Calculated properties

At the rev-vdW-DF2 level, Co(CO)2(NO)* on Co(0001) (remark: some starts fell apart, so it may be short-lived) shows a nearest-neighbor distance from adsorbate Co to surface Co of 2.38 Å, a minimum bond length from adsorbed-species carbon to surface cobalt of 1.84 Å, a maximum Co-C bond length within the adsorbate of 1.96 Å, a d(C–O) in the adsorbate of 1.18 Å, a d(Co–N) in the adsorbate of 1.64 Å and a d(N–O) in the adsorbate of 1.16 Å.